DFT results

Calculations on Cl on Se's site next to Cl on Se's site in 2H-WSe2 (space group P63/mmc) (2H polytype, at the measured lattice, charge 0, D3h symmetry) with RPBE (remark: the structure may be metastable in r2SCAN) yield a mean distance from Cl to 3 W neighbours (for the other of the defect's two Cl) of 2.538 Å and a mean distance from Cl to 3 W neighbours (for one of the defect's two Cl) of 2.537 Å.